PBEsol ΔSCF on r²SCAN geometries gives Cl on Se's site in 2H-WSe2 (P63/mmc) (2H polytype, at the measured lattice, charge +1, atom: Se with 3 W at 2.53 Å and 1 Cl at 3.24 Å, 3.2 Å from the defect) (remark: such values missed their lab check, which had only other elements) a Se 3d core-electron binding energy shift (ΔCEBE) relative to the pristine lattice of 0.44 eV.